compound	system	functional	remark	thickness-mode electromechanical coupling coefficient kt² [%]
Sr/Ge co-substituted wurtzite GaN with cation-site fractions of 4.17% Sr and 4.17% Ge	stress-free, Ga₄₄Sr₂Ge₂N₄₈ SQS supercell, one configuration	r2SCAN	not checked against measurements	1.4